## ThZnSi [P$\bar{6}$m2, no. 187]
GGA-PBEsol results
net magnetic moment μ: 0.0 μB per atom

## CaPb$_2$Br$_6$ [P312, no. 149]
rev-vdW-DF2 results
net magnetic moment μ: 0.0 μB per atom

## MoTcSb [F$\bar{4}$3m, no. 216]
r²SCAN results
net magnetic moment μ: 0.0 μB per atom

## FeNiP$_4$ [P2$_1$, no. 4]
r²SCAN results
net magnetic moment μ: 0.0 μB per atom

## Pd$_2$Te$_4$Se$_3$ [P3m1, no. 156]
r²SCAN+rVV10 results
net magnetic moment μ: 0.0 μB per atom

## V5CN4 [P-6m2]
r²SCAN results
remark: the magnetic order is undecided
net magnetic moment μ: 0.1 μB per atom

## CaZrF6 [P-1]
r²SCAN results
net magnetic moment μ: 0.0 μB per atom

## La$_2$CBr$_2$ [R$\bar{3}$m, no. 166]
HSE06+D3 results
net magnetic moment μ: 0.0 μB per atom

## Heusler LiAg2Sn [Fm-3m]
r²SCAN results
net magnetic moment μ: 0.0 μB per atom

## Cs$_3$LaI$_4$Br$_2$ [P$\bar{4}$, no. 81]
r²SCAN results
net magnetic moment μ: 0.0 μB per atom

## BaNb$_2$O$_6$ [C2/m, no. 12]
r²SCAN+rVV10 results
net magnetic moment μ: 0.0 μB per atom

## NaPtAs [P2$_1$/c, no. 14]
r²SCAN results
net magnetic moment μ: 0.0 μB per atom

## LuAlSnO$_5$ [Pbam, no. 55]
r²SCAN results
net magnetic moment μ: 0.0 μB per atom

## Pb$_2$(CO$_3$)F$_2$ [C2, no. 5]
r²SCAN+rVV10 results
net magnetic moment μ: 0.0 μB per atom

## NaInI$_4$ [I$\bar{4}$, no. 82]
r²SCAN+rVV10 results
net magnetic moment μ: 0.0 μB per atom

## wurtzite AlN [P6$_3$mc, no. 186]
r²SCAN+rVV10 results
net magnetic moment μ: 0.0 μB per atom